Simulation summary

Task: estimate the r2SCAN result for hexagonal W5Ge3 (space group P63/mcm) (ε_biax = +1% in the (10-10) plane, all other strains zero).
Answer: density of states within about 0.4 eV of the Fermi level 0.669 states/eV per atom

Task: estimate the PBEsol result for Sn3C2Ge (space group P3m1) (at 12 GPa).
Answer: density of states within about 0.4 eV of the Fermi level 0.172 states/eV per atom

Task: estimate the rSCAN result for monoclinic Ge4S5Se2Te (space group Cm) (using the Sn4S5Se2Te cell parameters).
Answer: density of states within about 0.4 eV of the Fermi level 0.267 states/eV per atom

Task: estimate the PBEsol result for monoclinic Sn6SiC5 (space group Cm).
Answer: density of states within about 0.4 eV of the Fermi level 0.258 states/eV per atom

Q: What does r2SCAN give for monoclinic V2NbTa5C8 (space group P2/m) (+1% uniaxial strain parallel to [100])?
A: The density of states within about 0.4 eV of the Fermi level is 0.375 states/eV per atom, the energy relative to the unstrained cell is 1.747 meV/atom and the uniaxial stress, positive in tension is 5.324 GPa.

Task: estimate the optB88-vdW result for orthorhombic Au3PdSr2Ge4 (space group C222).
Answer: density of states within about 0.4 eV of the Fermi level 0.398 states/eV per atom

Task: estimate the PW91 result for hexagonal Li3Mn2La (space group P6/mmm) (+1.2% uniaxial strain parallel to [1-100]).
Answer: density of states within about 0.4 eV of the Fermi level 0.760 states/eV per atom and largest spin moment on one atom 3.541 μB

Q: What does rev-vdW-DF2 give for monoclinic Ta2ZrHfSe8 (space group P2/m) (ε_biax = +4.5% in the (001) plane, all other strains zero)?
A: The density of states within about 0.4 eV of the Fermi level is 0.502 states/eV per atom, the energy relative to the unstrained cell is 40.22 meV/atom and the mean in-plane stress, positive in tension is 5.630 GPa.

Task: estimate the PBE+D3(BJ) result for trigonal MoNbTa2Se8 (space group P3m1) (remark: doubtful).
Answer: density of states within about 0.4 eV of the Fermi level 0.518 states/eV per atom

Q: What does rVV10 give for orthorhombic MnTe (space group Cmcm)?
A: The density of states within about 0.4 eV of the Fermi level is 0.668 states/eV per atom and the largest spin moment on one atom is 3.667 μB.
Measurements on MnTe (NiAs type, P63/mmc) find an ordered moment of 5 μB (for Mn).

Q: What does vdW-DF2 give for trigonal PbNi3PtSi (space group P3m1)?
A: The density of states within about 0.4 eV of the Fermi level is 0.563 states/eV per atom.

Q: What does rVV10 give for monoclinic Mo2Ta2SeTe7 (space group Pm) (ε_biax = +2.25% in the (001) plane, all other strains zero)?
A: The density of states within about 0.4 eV of the Fermi level is 0.516 states/eV per atom, the energy relative to the unstrained cell is 11.96 meV/atom and the mean in-plane stress, positive in tension is 3.086 GPa.

Q: What does AM05 give for orthorhombic MnCoLi6N4 (space group I222) (remark: doubtful)?
A: The density of states within about 0.4 eV of the Fermi level is 0.396 states/eV per atom.

Task: estimate the PBE result for triclinic Cu3NiIr2Co2 (space group P1) ((001) plane strained biaxially by +0.8%).
Answer: density of states within about 0.4 eV of the Fermi level 1.120 states/eV per atom, spin polarisation near the Fermi level -37.49 %, largest spin moment on one atom 1.840 μB, energy relative to the unstrained cell 1.958 meV/atom and mean in-plane stress, positive in tension 3.118 GPa

Q: What does r2SCAN give for tetragonal Nb3Hf3CN5 (space group P4mm)?
A: The density of states within about 0.4 eV of the Fermi level is 0.328 states/eV per atom.

Task: estimate the LDA (VWN) result for cubic WS2 (space group Pa-3).
Answer: density of states within about 0.4 eV of the Fermi level 1.025 states/eV per atom